{"compound": "Al2Si2O7", "space_group": "C2/m, No. 12", "system": "O vacancy, Wyck. 2c, x/a = 0, y/b = 0, z/c = 0.5", "method": "r2SCAN with HSE06 band edges", "remark": "further charges may be stable; The perfect crystal gains by a distortion that a defect or a carrier set off in another calculation, so it is probably unstable at 0 K, and these numbers are for the undistorted form; Its formation energy is below zero at every Fermi level, so either the crystal takes up this defect in bulk, or a competing phase that would limit it isn't listed", "ε(0/+2) − E_v [eV]": 3.90, "E_c − ε(0/+2) [eV]": 3.40}
{"compound": "defect chalcopyrite ZnIn2Se4(110) slab", "system": "outermost layer a half layer of ZnIn, subsurface Se", "method": "r2SCAN+rVV10", "E − E_VBM of occupied surface states [eV]": 0.10, "mean of the two principal surface stresses (tension positive) [N/m]": 0.7}
{"compound": "Ba4HfO6(01-12) slab", "space_group": "R-3c, No. 167", "system": "outermost layer a half layer of Ba, subsurface O, from the bulk band edges", "method": "HSE", "ionization potential (IP) [eV]": 2.63}
{"compound": "MgHgS2", "space_group": "P3m1, No. 156", "system": "Hg antisite on the S site, 1a position (0, 0, 0.63), optimal growth conditions for forming this defect", "method": "r2SCAN with HSE06 band edges", "defect formation energy E^f for a mid-gap Fermi level [eV]": 0.65}
{"compound": "Ba2LaSbO6", "space_group": "R-3, No. 148", "system": "O vacancy", "method": "r2SCAN with HSE06 band edges", "remark": "further charges may be stable", "ε(0/+2) − E_v [eV]": 2.93, "E_c − ε(0/+2) [eV]": 2.93}
{"compound": "Sr2AlNbO6", "space_group": "Fm-3m, No. 225", "system": "interstitial H atom", "method": "HSE", "remark": "further charges may be stable", "ε(−1/+1) − E_v [eV]": 3.83, "E_c − ε(−1/+1) [eV]": 0.69}
{"compound": "EuGe2(001) slab", "space_group": "Cmmm, No. 65", "system": "outermost layer Eu, subsurface 2 Ge", "method": "r²SCAN", "electron work function [eV]": 3.29}
{"compound": "Ni2Pt(11-2) slab", "space_group": "C2/m, No. 12", "system": "outermost layer Ni2Pt, subsurface Ni2Pt", "method": "r²SCAN", "magnetic moment within the atomic spheres of the uppermost Pt atoms [μ_B]": 0.34, "magnetic moment within the atomic spheres of the uppermost Ni atoms [μ_B]": 1.00}
{"compound": "Hf2NiRuSb2(101) slab", "space_group": "I-42d, No. 122", "system": "outermost layer a half layer of HfSb, subsurface Ru, HfSb and Ni, from the bulk band edges", "method": "r²SCAN", "ionization potential (IP) [eV]": 4.04}
{"compound": "Sc3CuO(110) slab", "space_group": "P4/mbm, No. 127", "system": "outermost layer Sc, subsurface Sc2O2", "method": "r²SCAN", "electron work function [eV]": 3.05}
{"compound": "Mo3Co2N", "space_group": "P4132", "system": "(110) surface, ending in half a plane of Mo2N2 over Mo", "method": "r²SCAN", "surface energy γ [J m⁻²]": 2.88}
{"compound": "Ti3As(100) slab", "space_group": "P42/n, No. 86", "system": "outermost layer Ti, subsurface As and Ti", "method": "r²SCAN", "electron work function [eV]": 3.58}
{"compound": "TeSe2(01-18) slab", "space_group": "R-3m, No. 166", "system": "outermost layer Se, subsurface Te, from the bulk band edges", "method": "HSE", "electron affinity [eV]": 4.82}
{"compound": "Mg4ZnSe5", "space_group": "R3m, No. 160", "system": "Zn antisite on the Mg site, 3a position (0, 0, 0.4), optimal growth conditions for forming this defect", "method": "r2SCAN+rVV10 with HSE06 band edges", "formation energy E_f of the defect with charge +2 for a Fermi level at the top of the valence band [eV]": 0.93, "formation energy E_f of the defect with charge 0 for a Fermi level at the top of the valence band [eV]": 0.02}
{"compound": "K3La(AsO4)2(100) slab", "space_group": "P21, No. 4", "system": "outermost layer K, subsurface O", "method": "r²SCAN", "mean of the two principal surface stresses (tension positive) [N/m]": 0.2}
{"compound": "NaVO2F2", "space_group": "P21", "system": "self-trapped electron", "method": "r²SCAN", "trapping energy [eV]": 0.77, "E_c − E_t [eV]": 1.66, "structural distortion energy ΔE_dist [eV]": 0.89, "activation energy for hopping [eV]": 0.07}